Simulation summary

CoF2 [#225] / r2SCAN+U / mean Co spin magnetic moment including the spin polarization it induces: 3 Bohr magnetons
RhPd3Pt4 [I4/mmm] / DFT (r2SCAN) / mean Rh spin magnetic moment including the spin polarization it induces: 0.85 Bohr magnetons / mean Pt spin magnetic moment including the spin polarization it induces: 0.29 Bohr magnetons
Cr2SnGeO8 [C2/m] / r2SCAN+U / mean Cr spin magnetic moment including the spin polarization it induces: 2 Bohr magnetons
CoNiW [#44] / DFT (r2SCAN) / mean Co spin magnetic moment including the spin polarization it induces: 1.02 Bohr magnetons
LiO6OsSm2 [#14] / DFT (r2SCAN) / mean Os spin magnetic moment including the spin polarization it induces: 3 Bohr magnetons
AgF6GaPd [#102] / DFT (r2SCAN) / mean Pd spin magnetic moment including the spin polarization it induces: 2 Bohr magnetons
Ag2NiMnO4 [P2/m] / r2SCAN+U / mean Ni spin magnetic moment including the spin polarization it induces: 2 Bohr magnetons / mean Mn spin magnetic moment including the spin polarization it induces: 3 Bohr magnetons
Cr2MoO6Y [#146] / DFT (r2SCAN) / mean Mo spin magnetic moment including the spin polarization it induces: 2.73 Bohr magnetons
As2Ca2Fe2N [#12] / DFT (r2SCAN) / mean Fe spin magnetic moment including the spin polarization it induces: 3.33 Bohr magnetons
TlFe(AsO4)2 [I-4m2] / r2SCAN+U / mean Fe spin magnetic moment including the spin polarization it induces: 5 Bohr magnetons
Cr2MoO6V [#146] / DFT (r2SCAN) / mean V spin magnetic moment including the spin polarization it induces: 1.96 Bohr magnetons / mean Mo spin magnetic moment including the spin polarization it induces: 2.53 Bohr magnetons
Ba3O9Rh2Zr [#194] / DFT (r2SCAN) / mean Rh spin magnetic moment including the spin polarization it induces: 1 Bohr magnetons